Calculated properties

1. α-cristobalite SiO2(101) with 4.9 single silanols per nm², C atom (in C8H11O2Si; bonded to 2 C and Si) of the adsorbed product of the step O-H* + SiPh(OMe)3 → O-SiPh(OMe)2* + MeOH, coverage 0.61 per nm²: PBEsol ΔSCF on r2SCAN+rVV10 geometries (remark: its lab check passed, but had no case like this; the product may have lower forms) core-level C 1s binding energy (from the vacuum level of the adsorbate-free surface, calibrated to one measured line) 290.03 eV
2. clean (0001) surface of ruthenium, C atom (in CH3; bonded to 3 H, and to 3 Ru of the surface; one of 2 alike) of reacted GaMe3 (split into CH3Ga (on Ru) and 2 × CH3 (on Ru)), surface coverage 0.99 nm⁻²: PBEsol ΔSCF on r2SCAN+rVV10 geometries (remark: its lab check passed, but had no case like this; other products may be lower) core-level C 1s binding energy (from the Fermi level, calibrated to one measured line) 284.27 eV